Computed values

compound & space group & case & method & remark & result \\
\hline
CaAg2Ge2 & I4/mmm, #139 & averaged over orientations, single crystal with fully diffuse surfaces & PBEsol + a Boltzmann size-effect model & not checked against measurements; its bulk resistivity comes from a calculation that missed its lab check & square-wire resistivity at 295 K and 5 nm linewidth 42.5 uOhm cm; square-wire resistivity at 295 K and 10 nm linewidth 26.7 uOhm cm; square-wire resistivity at 295 K and 20 nm linewidth 18.7 uOhm cm; square-wire resistivity at 295 K and 50 nm linewidth 14.0 uOhm cm \\
LiRhAl2 & Fm-3m, #225 & averaged over orientations, single crystal with fully diffuse surfaces & RPBE + a Boltzmann size-effect model & not checked against measurements; its bulk resistivity comes from a calculation that missed its lab check & square-wire resistivity at 295 K and 5 nm linewidth 25.9 uOhm cm; square-wire resistivity at 295 K and 10 nm linewidth 17.5 uOhm cm; square-wire resistivity at 295 K and 20 nm linewidth 13.2 uOhm cm; square-wire resistivity at 295 K and 50 nm linewidth 10.7 uOhm cm \\
LiPt7 & Fm-3m, #225 & averaged over orientations, single crystal with fully diffuse surfaces & r2SCAN+SOC + a Boltzmann size-effect model & not checked against measurements; its bulk resistivity comes from a calculation that missed its lab check & square-wire resistivity at 295 K and 5 nm linewidth 27.8 uOhm cm; square-wire resistivity at 295 K and 10 nm linewidth 21.2 uOhm cm; square-wire resistivity at 295 K and 20 nm linewidth 17.9 uOhm cm; square-wire resistivity at 295 K and 50 nm linewidth 16.1 uOhm cm \\
Ir2P & Fm-3m, #225 & (110) top surface, current along [1-10], single crystal with fully diffuse surfaces & r2SCAN + a Boltzmann size-effect model & not checked against measurements; its bulk resistivity comes from a calculation that missed its lab check; the lattice has imaginary phonons at 295 K in one or more functionals & square-wire resistivity at 295 K and 5 nm linewidth 23.5 uOhm cm; square-wire resistivity at 295 K and 10 nm linewidth 13.6 uOhm cm; square-wire resistivity at 295 K and 20 nm linewidth 8.55 uOhm cm \\
T1-Mo5Si3 & - & (001) top surface, current along [100], single crystal with fully diffuse surfaces & r2SCAN + a Boltzmann size-effect model & not checked against measurements; its bulk resistivity comes from a calculation that missed its lab check & square-wire resistivity at 295 K and 5 nm linewidth 73.2 uOhm cm; square-wire resistivity at 295 K and 10 nm linewidth 55.5 uOhm cm; square-wire resistivity at 295 K and 20 nm linewidth 47.1 uOhm cm \\
PtCd & P4/mmm & (001) top surface, current in that plane and perpendicular to [100], single crystal with fully diffuse surfaces & r2SCAN + a Boltzmann size-effect model & not checked against measurements; its bulk resistivity comes from a calculation that missed its lab check & square-wire resistivity at 295 K and 5 nm linewidth 36.6 uOhm cm; square-wire resistivity at 295 K and 10 nm linewidth 20.8 uOhm cm; square-wire resistivity at 295 K and 20 nm linewidth 12.7 uOhm cm \\
AlB2-type TaB2 & - & (0001) top surface, current along [11-20], single crystal with fully diffuse surfaces & r2SCAN + a Boltzmann size-effect model & not checked against measurements; its bulk resistivity comes from a calculation that missed its lab check & square-wire resistivity at 295 K and 5 nm linewidth 22.9 uOhm cm; square-wire resistivity at 295 K and 10 nm linewidth 17.2 uOhm cm; square-wire resistivity at 295 K and 20 nm linewidth 14.4 uOhm cm \\
Al & Fm-3m & (111) top surface, current in that plane and perpendicular to [10-1], single crystal with fully diffuse surfaces & r2SCAN + a Boltzmann size-effect model & not checked against measurements & square-wire resistivity at 295 K and 5 nm linewidth 12.2 uOhm cm; square-wire resistivity at 295 K and 10 nm linewidth 7.17 uOhm cm; square-wire resistivity at 295 K and 20 nm linewidth 4.63 uOhm cm \\
SrAg2Ge2 & I4/mmm, #139 & (100) top surface, current in that plane and perpendicular to [010], single crystal with fully diffuse surfaces & r2SCAN + a Boltzmann size-effect model & not checked against measurements; its bulk resistivity comes from a calculation that missed its lab check & square-wire resistivity at 295 K and 5 nm linewidth 32.0 uOhm cm; square-wire resistivity at 295 K and 10 nm linewidth 20.5 uOhm cm; square-wire resistivity at 295 K and 20 nm linewidth 14.7 uOhm cm \\
cubic Laves phase CuBe2 & - & (001) top surface, current along [110], single crystal with fully diffuse surfaces & r2SCAN + a Boltzmann size-effect model & not checked against measurements; its bulk resistivity comes from a calculation that missed its lab check & square-wire resistivity at 295 K and 5 nm linewidth 27.6 uOhm cm; square-wire resistivity at 295 K and 10 nm linewidth 16.5 uOhm cm; square-wire resistivity at 295 K and 20 nm linewidth 10.7 uOhm cm \\
Ca2MgPd2 & Immm, #71 & (111) top surface, current in that plane and perpendicular to [1-10], single crystal with fully diffuse surfaces & r2SCAN + a Boltzmann size-effect model & not checked against measurements; its bulk resistivity comes from a calculation that missed its lab check & square-wire resistivity at 295 K and 5 nm linewidth 39.8 uOhm cm; square-wire resistivity at 295 K and 10 nm linewidth 23.9 uOhm cm; square-wire resistivity at 295 K and 20 nm linewidth 15.9 uOhm cm \\
Heusler ScCu2In & Fm-3m & (110) top surface, current in that plane and perpendicular to [1-10], single crystal with fully diffuse surfaces & r2SCAN + a Boltzmann size-effect model & not checked against measurements; its bulk resistivity comes from a calculation that missed its lab check & square-wire resistivity at 295 K and 5 nm linewidth 30.9 uOhm cm; square-wire resistivity at 295 K and 10 nm linewidth 22.8 uOhm cm; square-wire resistivity at 295 K and 20 nm linewidth 18.4 uOhm cm \\
MgAu2Ga & P63/mmc, #194 & (0001) top surface, current in that plane and perpendicular to [11-20], single crystal with fully diffuse surfaces & r2SCAN + a Boltzmann size-effect model & not checked against measurements; its bulk resistivity comes from a calculation that missed its lab check & square-wire resistivity at 295 K and 5 nm linewidth 23.0 uOhm cm; square-wire resistivity at 295 K and 10 nm linewidth 14.9 uOhm cm; square-wire resistivity at 295 K and 20 nm linewidth 10.8 uOhm cm \\
NbRh & Pmma, #51 & (100) top surface, current along [010], single crystal with fully diffuse surfaces & PBEsol + a Boltzmann size-effect model & not checked against measurements; its bulk resistivity comes from a calculation that missed its lab check; the lattice has imaginary phonons at 295 K in one or more functionals & square-wire resistivity at 295 K and 5 nm linewidth 41.0 uOhm cm; square-wire resistivity at 295 K and 10 nm linewidth 36.3 uOhm cm; square-wire resistivity at 295 K and 20 nm linewidth 33.8 uOhm cm \\
D0a Cu3Al & - & (100) top surface, current along [001], single crystal with fully diffuse surfaces, with the a axis shorter than b & r2SCAN + a Boltzmann size-effect model & not checked against measurements; its bulk resistivity comes from a calculation that missed its lab check & square-wire resistivity at 295 K and 5 nm linewidth 21.5 uOhm cm; square-wire resistivity at 295 K and 10 nm linewidth 13.7 uOhm cm; square-wire resistivity at 295 K and 20 nm linewidth 9.46 uOhm cm \\
AuAl & P21/m, #11 & (100) top surface, current in that plane and perpendicular to [010], single crystal with fully diffuse surfaces & r2SCAN + a Boltzmann size-effect model & not checked against measurements; its bulk resistivity comes from a calculation that missed its lab check & square-wire resistivity at 295 K and 5 nm linewidth 19.8 uOhm cm; square-wire resistivity at 295 K and 10 nm linewidth 13.8 uOhm cm; square-wire resistivity at 295 K and 20 nm linewidth 10.8 uOhm cm \\
fluorite-type NiSi2 & - & (110) top surface, current in that plane and perpendicular to [1-10], single crystal with fully diffuse surfaces & r2SCAN + a Boltzmann size-effect model & not checked against measurements; its bulk resistivity comes from a calculation that missed its lab check & square-wire resistivity at 295 K and 5 nm linewidth 29.8 uOhm cm; square-wire resistivity at 295 K and 10 nm linewidth 21.4 uOhm cm; square-wire resistivity at 295 K and 20 nm linewidth 16.6 uOhm cm \\
B19 MoIr & - & averaged over orientations, single crystal with fully diffuse surfaces & PBEsol + a Boltzmann size-effect model & not checked against measurements; its bulk resistivity comes from a calculation that missed its lab check & square-wire resistivity at 295 K and 5 nm linewidth 24.0 uOhm cm; square-wire resistivity at 295 K and 10 nm linewidth 16.8 uOhm cm; square-wire resistivity at 295 K and 20 nm linewidth 13.2 uOhm cm; square-wire resistivity at 295 K and 50 nm linewidth 11.1 uOhm cm \\
L12-ordered CuAu3 & - & (111) top surface, current in that plane and perpendicular to [10-1], single crystal with fully diffuse surfaces & r2SCAN + a Boltzmann size-effect model & not checked against measurements; its bulk resistivity comes from a calculation that missed its lab check & square-wire resistivity at 295 K and 5 nm linewidth 24.9 uOhm cm; square-wire resistivity at 295 K and 10 nm linewidth 15.0 uOhm cm; square-wire resistivity at 295 K and 20 nm linewidth 9.96 uOhm cm \\
Al5W & P6322, #182 & (11-20) top surface, current in that plane and perpendicular to [1-100], single crystal with fully diffuse surfaces & r2SCAN + a Boltzmann size-effect model & not checked against measurements; its bulk resistivity comes from a calculation that missed its lab check & square-wire resistivity at 295 K and 5 nm linewidth 92.5 uOhm cm; square-wire resistivity at 295 K and 10 nm linewidth 52.0 uOhm cm; square-wire resistivity at 295 K and 20 nm linewidth 31.8 uOhm cm \\
Al5Mo & R-3c, #167 & averaged over orientations, single crystal with fully diffuse surfaces & r2SCAN + a Boltzmann size-effect model & not checked against measurements; its bulk resistivity comes from a calculation that missed its lab check & square-wire resistivity at 295 K and 5 nm linewidth 63.2 uOhm cm; square-wire resistivity at 295 K and 10 nm linewidth 41.5 uOhm cm; square-wire resistivity at 295 K and 20 nm linewidth 30.5 uOhm cm; square-wire resistivity at 295 K and 50 nm linewidth 24.0 uOhm cm \\
Sc2RuIn & P4/mmm, #123 & (111) top surface, current along [1-10], single crystal with fully diffuse surfaces & r2SCAN + a Boltzmann size-effect model & not checked against measurements; its bulk resistivity comes from a calculation that missed its lab check & square-wire resistivity at 295 K and 5 nm linewidth 72.8 uOhm cm; square-wire resistivity at 295 K and 10 nm linewidth 45.1 uOhm cm; square-wire resistivity at 295 K and 20 nm linewidth 30.9 uOhm cm \\
SrAu5 & P6/mmm, #191 & averaged over orientations, single crystal with fully diffuse surfaces & r2SCAN+SOC + a Boltzmann size-effect model & not checked against measurements; its bulk resistivity comes from a calculation that missed its lab check & square-wire resistivity at 295 K and 5 nm linewidth 57.7 uOhm cm; square-wire resistivity at 295 K and 10 nm linewidth 40.2 uOhm cm; square-wire resistivity at 295 K and 20 nm linewidth 31.4 uOhm cm; square-wire resistivity at 295 K and 50 nm linewidth 26.4 uOhm cm \\
YNi4B & P6/mmm, #191 & averaged over orientations, single crystal with fully diffuse surfaces & PBEsol + a Boltzmann size-effect model & not checked against measurements; its bulk resistivity comes from a calculation that missed its lab check & square-wire resistivity at 295 K and 5 nm linewidth 62.0 uOhm cm; square-wire resistivity at 295 K and 10 nm linewidth 41.9 uOhm cm; square-wire resistivity at 295 K and 20 nm linewidth 31.6 uOhm cm; square-wire resistivity at 295 K and 50 nm linewidth 25.7 uOhm cm \\
WAlB MAB phase & - & (001) top surface, current in that plane and perpendicular to [100], single crystal with fully diffuse surfaces & r2SCAN + a Boltzmann size-effect model & not checked against measurements; its bulk resistivity comes from a calculation that missed its lab check & square-wire resistivity at 295 K and 5 nm linewidth 198 uOhm cm; square-wire resistivity at 295 K and 10 nm linewidth 127 uOhm cm; square-wire resistivity at 295 K and 20 nm linewidth 90.7 uOhm cm \\
HfNi2Si2 & I4/mmm, #139 & (001) top surface, current in that plane and perpendicular to [100], single crystal with fully diffuse surfaces & r2SCAN + a Boltzmann size-effect model & not checked against measurements; its bulk resistivity comes from a calculation that missed its lab check & square-wire resistivity at 295 K and 5 nm linewidth 44.9 uOhm cm; square-wire resistivity at 295 K and 10 nm linewidth 29.6 uOhm cm; square-wire resistivity at 295 K and 20 nm linewidth 22.0 uOhm cm \\
hexagonal VSi2 & - & (10-10) top surface, current in that plane and perpendicular to [-12-10], single crystal with fully diffuse surfaces & r2SCAN + a Boltzmann size-effect model & not checked against measurements; its bulk resistivity comes from a calculation that missed its lab check & square-wire resistivity at 295 K and 5 nm linewidth 50.9 uOhm cm; square-wire resistivity at 295 K and 10 nm linewidth 41.5 uOhm cm; square-wire resistivity at 295 K and 20 nm linewidth 37.3 uOhm cm \\
LuPdAl & P-62m, #189 & (10-10) top surface, current in that plane and perpendicular to [0001], single crystal with fully diffuse surfaces & PBEsol + a Boltzmann size-effect model & not checked against measurements; its bulk resistivity comes from a calculation that missed its lab check; the lattice has imaginary phonons at 295 K in one or more functionals & square-wire resistivity at 295 K and 5 nm linewidth 68.7 uOhm cm; square-wire resistivity at 295 K and 10 nm linewidth 53.7 uOhm cm; square-wire resistivity at 295 K and 20 nm linewidth 46.0 uOhm cm \\
SnP & I4mm & (100) top surface, current in that plane and perpendicular to [010], single crystal with fully diffuse surfaces & r2SCAN + a Boltzmann size-effect model & not checked against measurements; its bulk resistivity comes from a calculation that missed its lab check & square-wire resistivity at 295 K and 5 nm linewidth 297 uOhm cm; square-wire resistivity at 295 K and 10 nm linewidth 170 uOhm cm; square-wire resistivity at 295 K and 20 nm linewidth 107 uOhm cm \\
ZrNi2Al5 & I4/mmm, #139 & (101) top surface, current along [010], single crystal with fully diffuse surfaces & r2SCAN + a Boltzmann size-effect model & not checked against measurements; its bulk resistivity comes from a calculation that missed its lab check & square-wire resistivity at 295 K and 5 nm linewidth 34.1 uOhm cm; square-wire resistivity at 295 K and 10 nm linewidth 22.6 uOhm cm; square-wire resistivity at 295 K and 20 nm linewidth 16.6 uOhm cm \\
Au2Be & I4/mmm & (110) top surface, current in that plane and perpendicular to [1-10], single crystal with fully diffuse surfaces & r2SCAN + a Boltzmann size-effect model & not checked against measurements; its bulk resistivity comes from a calculation that missed its lab check & square-wire resistivity at 295 K and 5 nm linewidth 23.1 uOhm cm; square-wire resistivity at 295 K and 10 nm linewidth 15.4 uOhm cm; square-wire resistivity at 295 K and 20 nm linewidth 11.6 uOhm cm \\
tr6-CaSi2 & - & averaged over orientations, single crystal with fully diffuse surfaces & PBEsol + a Boltzmann size-effect model & not checked against measurements; its bulk resistivity comes from a calculation that missed its lab check & square-wire resistivity at 295 K and 5 nm linewidth 111 uOhm cm; square-wire resistivity at 295 K and 10 nm linewidth 66.6 uOhm cm; square-wire resistivity at 295 K and 20 nm linewidth 44.1 uOhm cm; square-wire resistivity at 295 K and 50 nm linewidth 30.8 uOhm cm \\